V2ZnN [R-3m]
functional: DFT-r2SCAN
lattice constant a: 2.861 Å
lattice constant c: 19.48 Å
density: 6.538 g/cm³
mean distance to the nearest neighbour: 2.162 Å
shortest distance between two atoms: 1.974 Å

HfNb2VC4 [I4/mmm]
functional: DFT-r2SCAN
lattice constant a: 4.465 Å
lattice constant c: 8.855 Å
density: 8.715 g/cm³
mean distance to the nearest neighbour: 2.202 Å
shortest distance between two atoms: 2.175 Å

Mo4GaSe8 [F-43m], Zn substituting for Ga, 1 in 4
functional: DFT-r2SCAN
lattice constant a: 10.24 Å
mean distance from the doped site to its 4 nearest neighbours: 2.420 Å
change in volume per atom: -0.092 %

rhombohedral GaAl5P6 [R3], point defect Ni_{Al} (site 2 of 3), 1 out of 20
functional: DFT-r2SCAN
lattice constant a: 6.675 Å
lattice constant c: 19.02 Å
mean distance from the doped site to its 4 nearest neighbours: 2.278 Å
change in volume per atom: -0.637 %